DFT results

Q: What does r²SCAN+rVV10, for the best-conducting or the mean polarisation give for ClHHf (space group R$\bar{3}$m, #166) (remark: above a zero of ε1 at 2.09 eV that is too damped to count)?
A: The lowest plasmon energy (best-conducting or mean polarization) is 4.59 eV.

Task: estimate the PBEsol, for the best-conducting or the mean polarisation result for BPd$_{2}$ (space group P$\bar{3}$m1, #164) (wavelength: 633, thickness: 10).
Answer: lowest plasmon energy (best-conducting or mean polarization) 10.35 eV